DFT (LDA) predicts that a neutral niobium vacancy in AlNb4B [P4/mcc, No. 124] (24-atom host supercell, chemical potentials taken from the elemental phases) (remark: doubtful: it includes the strain energy of another functional's geometry) has an E_f of 4.36 eV.

r2SCAN-L gives neutral interstitial gold in Ag7Au5 [Pmm2, No. 25] (in the silver-rich limit, using a cell of 36 atoms) (remark: doubtful: it includes the strain energy of another functional's geometry) an E_f of 3.91 eV.